Ru1 Si3 Sr1 (I4mm), (100) face, slab thickness = 8.4 Å | DFT-r2SCAN | average DOS within approximately ±0.2 eV of the Fermi level: 0.496 states/eV per atom
Mg2La3In4 (C2/m) | DFT-r2SCAN | average DOS within approximately ±0.2 eV of the Fermi level: 0.561 states/eV per atom